Relaxed structures from a DFT study of Be on Al's site at the As core of the 30° Shockley partial in AlAs (F-43m)

They can include metastable forms and reference structures, such as a clean host or a free molecule. Learned potentials proposed many of the starting structures, and made any amorphous part.

The defect in the dipole's cell (Al287As288Be, charge -2, net moment 1 μB), relaxed in r2SCAN:
576
Lattice="21.4726 -19.6914 0.9582 20.3661 19.6914 -0.876 0 0 16.0645" pbc="T T T"
As 12.511 9.412 -0.379
Al 14.847 10.223 -0.255
Al 28.773 10.245 -0.31
As 17.214 6.136 -0.208
As 24.187 6.133 -0.177
Al 19.535 6.948 -0.174
Al 26.498 6.95 -0.231
As 19.514 9.408 -0.187
As 26.468 9.406 -0.232
Al 21.835 10.225 -0.18
As 14.876 12.689 -0.228
Al 17.209 13.507 -0.152
Al 24.156 13.505 -0.171
Al 24.254 3.676 -0.121
As 21.839 12.684 -0.143
As 17.272 15.967 -0.061
As 24.18 15.961 -0.093
Al 15.173 0.395 0.036
Al 19.606 16.804 -0.036
Al 26.905 -2.863 0.221
As 12.919 -0.407 0.221
Al 13.007 -2.86 0.281
As 29.341 -6.953 0.381
As 31.691 -3.598 0.369
Al 10.751 -6.291 0.468
Al 31.67 -6.084 0.472
As 10.786 -3.888 0.477
As 8.407 -7.009 0.599
Al 6.121 -2.894 0.725
Al 34.046 -2.82 0.827
As 6.173 -0.429 0.894
Al 3.933 0.437 0.977
As 41.261 -0.423 1.072
Al 38.969 0.411 1.133
As 34.21 -0.376 1.227
As 4.241 2.886 1.214
Al 6.615 3.666 1.29
As 6.66 6.137 1.38
Al 34.544 3.75 1.479
As 34.585 6.198 1.515
As 32.236 3.021 1.635
Al 9.01 6.924 1.551
Al 11.347 10.261 1.606
As 11.443 2.666 1.664
As 13.698 6.112 1.703
Al 29.954 7.012 1.659
As 29.94 9.454 1.679
As 9.729 -0.555 1.789
Al 13.707 3.632 1.774
Al 27.721 3.684 1.827
As 20.708 6.134 1.84
As 27.662 6.144 1.771
Al 16.023 6.938 1.786
Al 23.024 6.951 1.831
As 16.019 9.405 1.764
As 22.997 9.408 1.823
Al 18.346 10.223 1.82
Al 25.312 10.228 1.784
As 25.311 12.683 1.819
As 30.078 -0.429 1.918
As 18.457 2.861 1.885
As 25.418 2.858 1.892
Al 20.769 3.675 1.899
As 18.365 12.686 1.857
Al 20.689 13.509 1.876
Al 23.064 16.805 1.942
As 23.252 -0.421 2.037
Be 11.769 0.381 1.998
Al 18.601 0.406 2.042
Al 25.557 0.401 2.002
As 20.741 15.969 1.962
As 16.312 -0.414 2.078
As 18.755 -16.816 2.211
Al 21.073 -15.986 2.174
As 21.142 -13.525 2.249
Al 21.136 -6.147 2.249
As 21.077 -3.691 2.178
Al 16.428 -2.866 2.199
Al 23.392 -2.876 2.181
Al 16.527 -12.686 2.309
Al 23.469 -12.708 2.259
As 16.53 -10.232 2.333
As 23.491 -10.245 2.284
Al 18.844 -9.418 2.286
Al 25.821 -9.434 2.328
As 18.821 -6.962 2.267
As 25.811 -6.971 2.296
Al 14.183 -6.152 2.342
As 14.139 -3.704 2.292
As 28.096 -3.69 2.27
Al 30.419 -2.832 2.306
Al 32.211 0.668 2.303
Al 28.14 -6.15 2.366
Al 9.591 -2.955 2.397
As 30.496 -10.282 2.466
Al 11.9 -9.454 2.461
As 11.892 -7.018 2.486
As 32.839 -6.947 2.512
Al 7.256 -6.183 2.621
Al 35.183 -6.161 2.728
As 7.278 -3.737 2.68
As 35.239 -3.699 2.817
Al 7.584 0.379 2.764
Al 37.594 -2.887 2.914
As 2.824 -0.422 2.976
Al 0.543 0.42 3.034
As 37.814 -0.431 3.121
Al 35.514 0.373 3.219
As 7.835 2.812 3.279
As 35.663 2.855 3.447
Al 33.432 7.002 3.544
Al 10.228 3.558 3.564
As 10.187 6.059 3.579
As 12.514 9.413 3.636
Al 31.142 3.827 3.676
As 31.102 6.259 3.664
Al 12.509 6.93 3.683
Al 28.781 10.257 3.702
As 14.941 2.851 3.814
As 28.886 2.86 3.825
As 17.211 6.131 3.807
As 24.191 6.137 3.838
Al 19.533 6.947 3.841
Al 26.501 6.962 3.783
As 19.517 9.408 3.829
As 26.473 9.418 3.782
Al 14.846 10.23 3.76
Al 21.838 10.229 3.835
As 14.87 12.698 3.79
Al 24.171 13.517 3.842
As 21.945 2.858 3.917
Al 17.259 3.667 3.873
Al 24.251 3.678 3.892
As 21.851 12.69 3.871
Al 17.204 13.51 3.868
As 24.224 15.977 3.917
As 12.72 -0.396 3.986
As 26.687 -0.422 4.044
Al 15.037 0.39 4.029
Al 22.082 0.402 4.033
Al 28.99 0.382 3.963
As 17.261 15.971 3.964
Al 19.595 16.804 3.984
As 19.786 -0.417 4.051
As 22.221 -16.809 4.175
Al 17.599 -15.993 4.234
Al 24.56 -15.987 4.187
As 17.6 -3.691 4.21
As 24.573 -3.697 4.212
Al 19.902 -2.872 4.176
Al 26.895 -2.87 4.245
As 17.668 -13.528 4.303
As 24.629 -13.524 4.268
Al 19.984 -12.705 4.266
Al 26.97 -12.719 4.335
As 20.001 -10.243 4.292
As 26.998 -10.248 4.348
Al 22.322 -9.427 4.288
As 15.35 -6.968 4.341
As 22.305 -6.967 4.266
Al 24.63 -6.155 4.291
Al 17.656 -6.144 4.276
Al 12.951 -2.822 4.266
As 13.068 -10.249 4.446
Al 15.372 -9.418 4.353
As 29.345 -6.951 4.397
As 31.705 -3.59 4.381
Al 29.335 -9.432 4.451
Al 10.707 -6.151 4.474
Al 31.675 -6.081 4.486
As 10.671 -3.693 4.47
As 8.403 -6.988 4.613
Al 6.184 -2.878 4.73
Al 34.083 -2.852 4.831
As 6.402 -0.416 4.818
Al 4.087 0.411 4.94
Al 32.279 0.668 4.892
As 41.213 -0.422 5.103
Al 38.92 0.412 5.171
As 4.269 2.871 5.218
As 34.417 -0.443 5.263
Al 6.635 3.654 5.282
As 6.668 6.129 5.381
Al 34.567 3.756 5.479
As 34.593 6.203 5.532
Al 9.016 6.915 5.555
Al 11.347 10.26 5.62
As 11.415 2.803 5.679
As 32.278 2.999 5.655
As 13.7 6.125 5.721
Al 29.949 7.025 5.689
As 29.937 9.466 5.7
Al 13.74 3.652 5.792
Al 27.712 3.689 5.817
As 27.658 6.15 5.784
Al 16.028 6.944 5.8
Al 23.023 6.948 5.846
As 16.022 9.409 5.778
As 22.995 9.405 5.839
Al 18.35 10.225 5.834
Al 25.31 10.224 5.801
As 25.303 12.677 5.839
As 18.456 2.861 5.899
As 25.41 2.86 5.905
Al 20.769 3.673 5.915
As 20.707 6.132 5.855
As 18.371 12.687 5.869
Al 20.696 13.512 5.887
Al 23.08 16.812 5.943
As 16.293 -0.414 6.034
As 30.273 -0.364 5.961
Al 18.59 0.404 6.029
Al 25.524 0.402 6.033
As 20.754 15.972 5.969
As 23.228 -0.424 6.063
Al 11.668 0.364 6.072
As 18.744 -16.815 6.228
Al 21.066 -15.987 6.192
As 21.072 -3.692 6.199
Al 16.415 -2.865 6.202
Al 23.386 -2.878 6.2
As 21.14 -13.524 6.266
Al 16.532 -12.682 6.325
Al 23.467 -12.703 6.276
As 23.493 -10.241 6.299
Al 18.844 -9.416 6.305
Al 25.824 -9.428 6.345
As 18.818 -6.961 6.288
As 25.82 -6.963 6.312
Al 14.174 -6.141 6.342
Al 21.133 -6.148 6.268
As 14.118 -3.69 6.268
As 28.122 -3.669 6.283
Al 30.45 -2.795 6.318
As 16.531 -10.228 6.354
Al 28.151 -6.136 6.381
As 30.5 -10.289 6.479
Al 11.894 -9.437 6.454
As 11.879 -6.996 6.452
As 32.837 -6.948 6.529
Al 7.246 -6.191 6.645
Al 9.56 -2.963 6.565
As 7.25 -3.752 6.725
Al 35.18 -6.16 6.754
As 35.227 -3.697 6.858
Al 37.58 -2.88 6.94
As 9.607 -0.582 6.914
As 2.877 -0.413 6.93
Al 7.44 0.405 6.943
Al 0.583 0.417 7.011
As 37.765 -0.42 7.178
Al 35.466 0.434 7.306
As 7.793 2.843 7.314
As 35.663 2.893 7.475
Al 10.182 3.579 7.624
As 10.178 6.073 7.604
Al 33.426 7.009 7.556
Al 31.12 3.763 7.667
As 31.111 6.214 7.669
Al 12.507 6.933 7.704
As 12.513 9.415 7.653
Al 28.772 10.254 7.721
As 14.957 2.854 7.836
As 28.852 2.885 7.83
As 17.215 6.139 7.823
Al 26.498 6.952 7.801
As 19.516 9.41 7.845
As 26.468 9.408 7.8
Al 14.849 10.226 7.776
As 14.878 12.692 7.804
Al 29.024 0.435 7.913
As 21.942 2.856 7.935
Al 17.271 3.678 7.889
Al 24.252 3.675 7.911
As 24.186 6.133 7.856
Al 19.537 6.95 7.857
Al 21.837 10.228 7.851
As 21.843 12.687 7.889
Al 17.212 13.509 7.88
Al 24.161 13.513 7.859
As 24.195 15.97 7.938
As 26.724 -0.413 8.031
As 17.278 15.969 7.971
Al 19.614 16.805 7.994
As 12.918 -0.434 8.104
As 19.748 -0.415 8.067
Al 15.179 0.398 8.057
Al 22.056 0.398 8.054
As 22.231 -16.812 8.182
Al 24.57 -15.991 8.189
As 17.58 -3.685 8.223
As 24.582 -3.692 8.224
Al 19.888 -2.87 8.191
Al 17.607 -15.986 8.257
As 17.671 -13.523 8.321
As 24.634 -13.527 8.276
Al 19.987 -12.703 8.283
Al 26.976 -12.728 8.342
As 20.005 -10.242 8.308
Al 22.326 -9.425 8.305
As 22.31 -6.965 8.281
Al 24.634 -6.151 8.305
Al 17.643 -6.14 8.292
Al 12.979 -2.887 8.294
Al 26.905 -2.863 8.253
As 26.999 -10.255 8.361
Al 15.361 -9.411 8.367
As 15.331 -6.956 8.354
As 29.343 -6.957 8.413
As 31.691 -3.599 8.402
As 13.05 -10.23 8.459
Al 29.335 -9.437 8.463
Al 10.74 -6.247 8.5
Al 31.671 -6.086 8.504
As 10.737 -3.839 8.507
As 8.405 -7 8.631
Al 6.139 -2.871 8.756
Al 34.047 -2.821 8.859
As 6.218 -0.407 8.916
Al 3.965 0.427 8.99
As 41.277 -0.422 9.102
Al 38.98 0.41 9.165
As 4.243 2.882 9.243
As 34.21 -0.376 9.26
Al 6.612 3.668 9.314
As 6.659 6.139 9.408
Al 34.544 3.751 9.509
As 34.585 6.2 9.545
Al 9.008 6.922 9.582
Al 11.347 10.261 9.639
As 11.43 2.808 9.699
As 32.236 3.021 9.667
As 13.703 6.131 9.737
Al 29.954 7.015 9.69
As 29.938 9.458 9.709
Al 13.748 3.662 9.811
As 27.662 6.145 9.802
Al 16.032 6.947 9.818
As 16.022 9.411 9.797
Al 25.309 10.224 9.817
As 30.079 -0.43 9.949
As 18.453 2.86 9.919
As 25.418 2.859 9.924
Al 20.767 3.674 9.932
Al 27.721 3.684 9.859
As 20.705 6.132 9.873
Al 23.022 6.948 9.864
As 22.994 9.405 9.856
Al 18.349 10.227 9.852
As 18.368 12.689 9.889
As 25.302 12.677 9.852
Al 20.693 13.512 9.907
As 9.536 -0.595 10.02
Al 25.554 0.401 10.033
As 20.747 15.972 9.995
Al 23.073 16.809 9.971
As 16.291 -0.413 10.115
As 23.248 -0.422 10.065
Al 11.716 0.373 10.088
Al 18.59 0.405 10.075
As 18.76 -16.817 10.242
Al 21.079 -15.989 10.204
As 21.074 -3.69 10.207
Al 16.419 -2.868 10.233
Al 23.39 -2.876 10.211
As 21.146 -13.527 10.28
Al 16.527 -12.684 10.34
Al 23.472 -12.71 10.289
As 23.493 -10.247 10.315
Al 18.843 -9.417 10.317
As 18.819 -6.961 10.296
As 25.812 -6.973 10.327
Al 21.134 -6.147 10.28
As 14.121 -3.692 10.322
As 28.097 -3.692 10.302
Al 30.42 -2.832 10.337
Al 32.211 0.669 10.334
As 16.529 -10.229 10.363
Al 25.823 -9.436 10.358
Al 28.141 -6.152 10.397
Al 14.173 -6.146 10.376
As 30.498 -10.284 10.498
Al 11.893 -9.436 10.493
As 11.876 -6.993 10.522
As 32.84 -6.948 10.544
Al 9.56 -2.953 10.486
Al 7.245 -6.191 10.654
As 7.255 -3.752 10.724
Al 35.184 -6.161 10.76
As 35.241 -3.698 10.848
Al 37.596 -2.887 10.944
Al 7.526 0.396 10.898
As 2.852 -0.418 11.006
Al 0.562 0.417 11.065
As 37.818 -0.431 11.15
Al 35.517 0.372 11.249
As 7.805 2.834 11.327
As 35.665 2.855 11.477
Al 10.185 3.573 11.647
As 10.181 6.068 11.623
Al 33.432 7.002 11.572
Al 31.142 3.827 11.707
As 31.102 6.259 11.695
Al 12.508 6.93 11.724
As 12.512 9.413 11.671
Al 28.781 10.252 11.735
As 17.209 6.131 11.842
Al 26.501 6.961 11.815
As 26.472 9.416 11.814
Al 14.846 10.23 11.794
As 14.869 12.698 11.822
As 14.94 2.851 11.859
As 21.945 2.857 11.949
As 28.886 2.86 11.856
Al 17.264 3.669 11.91
Al 24.251 3.677 11.924
As 24.19 6.135 11.87
Al 19.533 6.946 11.875
As 19.515 9.407 11.861
Al 21.836 10.227 11.868
As 21.847 12.688 11.905
Al 17.204 13.51 11.9
Al 24.167 13.513 11.876
Al 28.99 0.382 11.993
As 17.261 15.971 11.996
As 24.214 15.974 11.956
Al 19.595 16.805 12.014
As 19.783 -0.418 12.081
As 26.686 -0.422 12.074
Al 15.084 0.396 12.108
Al 22.081 0.401 12.062
As 22.225 -16.811 12.207
Al 24.562 -15.988 12.216
As 17.599 -3.693 12.238
As 24.573 -3.698 12.242
Al 19.903 -2.873 12.206
As 12.767 -0.423 12.216
Al 17.601 -15.994 12.264
As 17.669 -13.528 12.332
As 24.631 -13.524 12.3
Al 19.986 -12.706 12.295
As 20.001 -10.244 12.321
Al 22.323 -9.428 12.319
As 22.306 -6.968 12.296
Al 24.63 -6.156 12.321
Al 17.655 -6.146 12.306
Al 12.955 -2.872 12.334
Al 26.895 -2.87 12.276
Al 26.97 -12.717 12.365
As 26.998 -10.247 12.38
Al 15.372 -9.416 12.383
As 15.347 -6.964 12.371
As 29.346 -6.952 12.43
As 31.705 -3.59 12.413
As 13.068 -10.249 12.471
Al 29.336 -9.433 12.484
Al 10.702 -6.149 12.532
Al 31.675 -6.081 12.519
As 8.4 -6.993 12.646
As 10.656 -3.685 12.553
Al 6.173 -2.893 12.771
Al 34.084 -2.852 12.862
As 6.373 -0.429 12.92
Al 32.279 0.668 12.922
Al 4.067 0.415 13.006
As 41.218 -0.422 13.13
Al 38.923 0.412 13.2
As 34.418 -0.443 13.293
As 4.261 2.875 13.258
Al 6.621 3.673 13.328
As 6.663 6.142 13.421
Al 34.567 3.754 13.509
As 34.594 6.201 13.56
Al 9.012 6.919 13.603
As 11.391 2.775 13.741
As 32.278 2.999 13.687
Al 29.949 7.021 13.721
As 29.938 9.461 13.732
Al 11.346 10.261 13.655
Al 13.728 3.637 13.841
Al 27.712 3.688 13.848
As 13.691 6.112 13.758
As 27.658 6.148 13.816
Al 16.022 6.936 13.835
As 16.017 9.403 13.811
Al 25.308 10.219 13.834
As 18.46 2.86 13.934
As 25.411 2.859 13.937
Al 20.772 3.673 13.947
As 20.707 6.132 13.888
Al 23.023 6.947 13.878
As 22.993 9.403 13.872
Al 18.346 10.221 13.867
As 18.367 12.683 13.902
As 25.299 12.671 13.872
Al 20.691 13.509 13.921
As 30.273 -0.364 13.992
As 20.745 15.969 14.003
Al 23.067 16.81 13.98
As 16.319 -0.421 14.095
As 23.23 -0.425 14.092
Al 18.609 0.404 14.071
Al 25.525 0.401 14.063
Al 21.066 -15.987 14.223
As 21.074 -3.693 14.229
Al 16.43 -2.873 14.238
Al 23.388 -2.878 14.231
As 18.744 -16.815 14.259
As 21.14 -13.524 14.297
Al 23.467 -12.703 14.307
As 23.493 -10.241 14.331
Al 18.845 -9.418 14.335
As 18.82 -6.963 14.317
As 25.82 -6.963 14.344
Al 21.135 -6.149 14.298
As 14.136 -3.7 14.325
As 28.121 -3.669 14.314
Al 30.449 -2.795 14.35
Al 11.671 0.365 14.317
Al 16.533 -12.684 14.355
As 16.532 -10.23 14.382
Al 25.824 -9.428 14.377
Al 14.183 -6.152 14.385
Al 28.151 -6.135 14.412
As 30.498 -10.286 14.515
Al 11.898 -9.454 14.485
As 11.89 -7.017 14.484
As 32.836 -6.948 14.561
Al 7.244 -6.208 14.679
Al 9.551 -2.998 14.673
Al 35.179 -6.16 14.786
As 7.24 -3.769 14.765
As 35.226 -3.697 14.89
Al 37.579 -2.879 14.972
As 2.854 -0.415 14.982
Al 7.377 0.427 15.027
Al 0.566 0.419 15.05
As 37.764 -0.42 15.206
As 9.55 -0.604 15.306
Al 35.465 0.434 15.336
As 7.793 2.853 15.35
As 35.662 2.893 15.506
As 10.176 6.062 15.644
Al 33.429 7 15.587
Al 10.206 3.562 15.72
Al 31.12 3.761 15.699
As 31.111 6.21 15.702
Al 12.502 6.928 15.744
Al 29.024 0.434 15.945
As 14.959 2.851 15.872
As 28.852 2.884 15.862
Al 17.269 3.676 15.922
As 21.945 2.856 15.968
As 19.765 -0.417 16.104
As 26.723 -0.413 16.063
Al 22.067 0.399 16.088
As 22.225 -16.81 16.217
Al 24.562 -15.987 16.227
Al 19.897 -2.872 16.224
Al 17.606 -15.986 16.288
As 24.63 -13.524 16.311
Al 19.986 -12.703 16.314
As 20.004 -10.242 16.339
Al 22.325 -9.425 16.337
As 22.31 -6.965 16.313
Al 24.634 -6.151 16.337
Al 17.65 -6.145 16.324
As 17.592 -3.691 16.257
As 24.581 -3.692 16.256
As 17.67 -13.523 16.352
Al 26.971 -12.723 16.383
As 26.997 -10.252 16.396
Al 15.366 -9.42 16.399
As 15.342 -6.967 16.389
As 13.055 -10.242 16.489
Al 29.333 -9.433 16.498
